Computed values

TmGaO3 [P63cm, no. 185]; DFT (r2SCAN); largest principal value of the r2SCAN BTE lattice thermal conductivity tensor at 300 K 17.91 W/(m K)
MgMn3Cr8O16 [P-4m2, no. 115]; Slack's formula on r2SCAN+U's elastic constants; phonon thermal conductivity at T = 300 K (Slack model) 3.5 W/(m K)